Simulation summary

Sb on the P site (SbP) in zinc-blende InP (neutral, 1e20 defects/cm³) was studied in PBEsol (partly with r2SCAN force constants) + T-matrix and Boltzmann transport (remark: the same calculation in r2SCAN missed its lab check), where its mean phonon-defect scattering rate τ⁻¹ at 0.5 THz from the mass perturbation V_M alone equals 0.040 ns⁻¹, its mean phonon-defect scattering rate τ⁻¹ at 1 THz from the mass perturbation V_M alone equals 1.2 ns⁻¹, its mean phonon-defect scattering rate τ⁻¹ at 1.5 THz from the mass perturbation V_M alone equals 20 ns⁻¹, its mean phonon-defect scattering rate τ⁻¹ at 2 THz from the mass perturbation V_M alone equals 11 ns⁻¹ and its mean phonon-defect scattering rate τ⁻¹ at 3 THz from the mass perturbation V_M alone equals 2.0 ns⁻¹.
the aqueous oxidation of the Si-As bond of SiH2(OH)-AsH2 (a cluster model of arsenic-doped silicon) by peracetic acid (3 further explicit waters, etchant at 1 mol/L, multistep oxidation) was studied in ωB97M-V/SMD//B3LYP-D4 (remark: this method missed its lab check; B3LYP-D4 and ωB97M-V disagree, so the saddle may be misplaced), where its electronic part (gas phase) of the Gibbs activation barrier at 25 °C equals 36.8 kJ mol⁻¹, its continuum solvation term of the activation Gibbs energy ΔG‡ at 25 °C equals 7.0 kJ mol⁻¹, its ΔZPE‡ at 25 °C equals 1.6 kJ mol⁻¹, its thermal enthalpy component of the free energy barrier at 25 °C equals 1.4 kJ mol⁻¹ and its −TΔ‡S (25 °C) equals 46.7 kJ mol⁻¹.
The reaction O-H* + Mo(cht)(CO)3 → O-Mo(CO)3(cht·H)* (Mo(cht)(CO)3 = tricarbonyl(cycloheptatriene)molybdenum) on amorphous Al2O3 with 7.2 OH per nm² (1.11 nm² cell, gas at 10 Pa) was studied in transition-state theory on r2SCAN+rVV10 (remark: this method missed its lab check on sticking probabilities; a lower path may exist; one patch of a glass that a learned potential made; the slab has a lower form; with estimated vibrations), where its log10 A (s⁻¹), reaction from the adsorbed state, 250 °C equals 12.8 and its common logarithm of the forward reaction rate coefficient (per second, from the adsorbed state) at 250 °C equals 0.0.
the 180° domain wall on (100) in polar orthorhombic (Pca21) Hf0.5Zr0.5O2 (with the tetragonal pattern reversed and the polar layers shifted by half a cell, cations ordered in planes that alternate along c) was studied in HSE06 on r2SCAN+rVV10 geometries (remark: not checked against measurements; the cell's two walls differ), where its DW energy equals 812.9 mJ/m² and its energy barrier for collective wall migration by one step (O remains in its cation tetrahedron) equals 270.4 mJ/m².
the elementary step CF2CCHC(CF2)OH* + * → CF2CCHC(CF2)O* + H* on θ-CuAl2(001) with Al termination was studied in RPBE//rev-vdW-DF2, where its activation energy (E_a) relative to the adsorbed reactant state equals 0.90 eV and its saddle-point energy with respect to the gaseous reactant equals -1.02 eV.
the transition state in the aqueous oxidation of the Ge-Ge bond of GeH(GeH3)2-GeH3 (a cluster model of germanium) by HO2⁻ (3 further explicit waters, etchant at 1 mol/L, one-step oxidation; at this point: 2 Ge-O bonds form, Ge-Ge breaks and O-O breaks) was studied in ωB97M-V/SMD//B3LYP-D4, where its WBI(Ge–Ge_leaving) equals 0.46, its intrinsic atomic orbital partial charge on the central germanium atom equals -0.13 e, its IAO charge on the leaving Ge equals 0.61 e and its Wiberg bond index (WBI) for the incipient Ge–O bond equals 0.18.
Within r2SCAN+rVV10, the reaction O-Co(C5H5)* + H2O → O-Co(OH)* + CpH (co-reactant's ligand exchange; following O-H* + CoCp2 → O-Co(C5H5)* + CpH; the grafted Co is bonded to one O and one OH of the surface) on α-cristobalite SiO2(101) with 4.9 single silanols per nm² (1.63 nm² cell) (remark: not checked against measurements; its electronic state is in doubt; the reference surface isn't in its lowest form; the reference surface relaxed to a lower form) is found to have a precursor-state adsorption energy before reaction (negative = bound) of -0.89 eV.
Interstitial Cl in wurtzite ZnO (P63mc) (with the pure elements as reservoirs) was studied in hybrid DFT (HSE06) (remark: a lower state may be missing; not checked against measurements), where its defect formation energy with E_F halfway between the VBM and CBM equals 3.19 eV, its ground-state defect charge for E_F − E_V = E_g/2 equals 1 e, its formation energy in the +1 charge state with the Fermi level at the valence band maximum equals 1.92 eV and its formation energy in the -1 charge state with the Fermi level at the valence band maximum equals 5.94 eV.
Within transition-state theory on r2SCAN+rVV10, one Kr atom in fluorosilicate glass (SiOF) with 7% F (modelled as Si36F8O68) (at one cell's bottleneck, centred 2.34 Å from the nearest atom of the undisturbed glass, closest contact Kr to F 2.87 Å) (remark: not checked against measurements; the glass is a bond-switching model; uncertain by an order of magnitude or more; a real film may be far more permeable) is found to have a log10 P at 200 °C for that cell (dilute-gas permeability P in mol/(m·s·Pa)) of -19.4, a log10 P at 400 °C for that cell (dilute-gas permeability P in mol/(m·s·Pa)) of -17.7 and a log10 P at 900 °C for that cell (dilute-gas permeability P in mol/(m·s·Pa)) of -16.0.
Within DFT (r2SCAN), an interstitial As atom (As_i) in FeSi-type RuSi (remark: the guest may have taken a host atom's site) is found to have a Q_Bader(As), q = +1 of -0.07 e.
Within rev-vdW-DF2, SiCl2N(C(CH3)(NCH(CH3)2))(CH(CH3)2)* on Co/Si-terminated CoSi(100) (remark: this method missed its lab check) is found to have an E_form relative to CH4, NH3, SiH4, HCl and H2 gases of 2.19 eV.
Within HSE06 on r2SCAN geometries, one extra Cu atom in porous carbon-doped silicon oxide (SiCOH) with two methyl groups for each three Si (charge +1, Fermi level at mid-gap, mean over cells' lowest sites) (remark: not checked against measurements; the glass is a bond-switching model) is found to have an incorporation energy relative to an isolated Cu atom of -1.50 eV.
Within DFT-PBEsol, Gd-substituted wurtzite Al0.67Sc0.33N (8.33% cation-site substitution) (stress-free, one quasi-random Al28Sc16Gd4N48 cell, single domain) (remark: the same calculation in r2SCAN+rVV10 missed its lab check) is found to have a d33 of 32.3 pm/V, a d31 of -12.1 pm/V, a d15 of -3.3 pm/V and a thin-film piezoelectric coefficient d33,f along c, substrate-clamped of 14.90 pm/V.
Within PBE0-D3(BJ) on r2SCAN+rVV10 geometries, the reaction Si-O + HF → Si-F + H-O of one molecule with one Si-O bond in a-SiOCN containing 11 at.% H (Si40O40N18C10H14 cell) (at one 1.62 Å bond picked as typical, with the attacked Si bonded to 3 O and 1 N, and the leaving O to 2 Si at an angle of 120° to the bond) (remark: barely checked against measurements; the glass is a bond-switching model; probably about 0.2 eV too low, to judge by coupled cluster on molecules; the attacked bond doesn't fully break; a higher saddle may lie on the way) is found to have an E_TS (vs. free gas + empty glass) of 1.19 eV and an activation barrier ΔE‡ referenced to the molecule's most stable precursor state at the bond of 1.62 eV.
Within harmonic transition-state theory on rev-vdW-DF2, CH3CH2OH* → CH3CH2O* + H* on EtCp-precovered Ru(0001) (1.9 EtCp/nm²) (1.59 nm² cell) (remark: this method missed its lab check on clean surfaces' barriers) is found to have a log10 k_fwd (s⁻¹) at 200 °C of 8.9, a log10 k_fwd (s⁻¹) at 300 °C of 9.6, a log10 k_fwd (s⁻¹) at 400 °C of 10.2 and a common logarithm of the rate constant of the back reaction in s⁻¹ per site, at 300 °C and unit coverages of 2.1.
ion-pair production in the gas phase (e + BF(NH3) → B(NH3)⁺ + F⁻ + e) was studied in r2SCAN-D4//ωB97X-D3(BJ) (remark: not checked against measurements), where its 0 K thermochemical threshold energy equals 9.96 eV.